First-principles data

r2SCAN predicts that an In atom (bonded to 6 O; 3.81 Å from the defect) at an O vacancy holding one H (charge +1; as H on metal; the missing O was bonded to 2 Ga and 1 Zn; nearest metals Ga at 1.7 Å, Ga at 1.9 Å, Zn at 2.3 Å, Ga at 3.6 Å and In at 3.8 Å) in InGaZnO₄ in a low-density amorphous state at 4.75 g/cm³ (remark: such values missed their lab check, which had only other elements; a learned potential made the glass) has a C_Q(¹¹⁵In) of -234 MHz and an asymmetry ηQ of the quadrupole coupling tensor of 0.87.